Calculated properties

When a C atom (in C2H6N; bonded to 3 H and N; one of 2 alike) of reacted Ta(NMe2)5 (split into C8H24N4Ta (on Ru) and C2H6N (on Ru)) on bare Ru(0001) (coverage 0.99 per nm²) is calculated with r2SCAN ΔSCF on r2SCAN+rVV10 geometries (remark: its lab check passed, but had no case like this; other products may be lower), the Fermi-referenced C 1s XPS binding energy calibrated to a single measured peak is 285.36 eV.
When a C atom (in C4H12NO3Si; bonded to 3 H and Si; one of 2 alike) of the adsorbed product of the step O-SiMe2(NMe2)* + O3 → O-SiMe2(NMeCH2-OOOH)* (earlier: SiMe2(NMe2)2 binds at O-H and loses NMe2 as HNMe2) on α-cristobalite SiO2(101) with 4.9 single silanols per nm² (coverage 0.61 per nm²) is calculated with PBEsol ΔSCF on r2SCAN+rVV10 geometries (remark: its lab check passed, but had no case like this; the product may have lower forms), the carbon 1s ionisation energy referred to the adsorbate-free surface's vacuum level after calibration against a single measured line is 289.82 eV.
When a C atom (in C4H12NSi; bonded to 3 H and Si; C-Si 1.91 Å) of reacted SiMe3(NMe2) (split into C4H12NSi (on Mo) and CH3 (on Mo)) on bare Mo(110) (coverage 0.89 per nm²) is calculated with PBEsol ΔSCF on r2SCAN+rVV10 geometries (remark: its lab check passed, but had no case like this; other products may be lower), the Fermi-referenced C 1s XPS binding energy calibrated to a single measured peak is 284.05 eV.
We ran PBEsol ΔSCF on r2SCAN+rVV10 geometries on a C atom (bonded to 2 O and C) of intact adsorbed EtCOOH on monoclinic HfO2(-111) hydroxylated to 2.3 bridged and 2.3 terminal OH groups/nm² (coverage 0.76 × 10¹⁴ cm⁻²) (remark: its lab check passed, but had no case like this; at best metastable, as a reacted form is lower; less sure, as electrons probably drifted into a level that the hole pulls down) and found that its carbon 1s ionisation energy referred to the adsorbate-free surface's vacuum level after calibration against a single measured line is 293.99 eV.
We ran PBEsol ΔSCF on r2SCAN+rVV10 geometries on a C atom (in C8H8O2Ru; bonded to H, 2 C and Ru; C-C 1.41 to 1.45 Å, C-Ru 2.19 Å; one of 2 alike) of the adsorbed product of the step Ru(chd)(CO)3 → Ru(chd)(CO)2* + CO (chd = 1,3-cyclohexadiene) on (0001)-oriented α-Al2O3 with its surface hydroxylated to 15.3 bridging OH per nm² (coverage 0.73 × 10¹⁴ cm⁻²) (remark: its lab check passed, but had no case like this; the product may have lower forms) and found that its carbon 1s ionisation energy referred to the adsorbate-free surface's vacuum level after calibration against a single measured line is 289.37 eV.